Computed values

PET-MAD-S 1.6 (machine-learned potential) predicts that a Fr2WBr6(111) slab (space group Fm-3m) (film 12.3 angstroms in thickness) has a surface energy of 0.13 J m-2.
DFT-r2SCAN gives a Sr2Zn2GeSn(11-20) slab (space group P-6m2) (film 8.9 angstroms in thickness) a surface energy of 0.87 J m-2.
r2SCAN+D3(BJ) predicts that the (010) surface of BaMo2F8 (space group Immm) (12.5 Å film) (remark: not the ground state) has a surface energy of 0.23 J m-2.
PET-MAD-S 1.6 (machine-learned potential) predicts that a ZrTiGe(10-10) slab (space group P-62m) (film 18.3 angstroms in thickness) has a surface energy of 2.15 J m-2.
DFT-PBEsol predicts that the (100) surface of Au2Sn (space group I4/mmm) (13.0 Å film) has a surface energy of 0.86 J m-2.
DFT-PBEsol gives an AuZn5(010) slab (space group P21/m) (film 4.0 angstroms in thickness) a surface energy of 1.12 J m-2.
DFT-r2SCAN gives a Pd6Sb2P(10-10) slab (space group P-62m) (film 12.0 angstroms in thickness) a surface energy of 0.71 J m-2.
r2SCAN+SOC gives an ordered Ta0.5Nb0.5C(101) slab (space group I41/amd) (film 4.0 angstroms in thickness) a surface energy of 2.37 J m-2.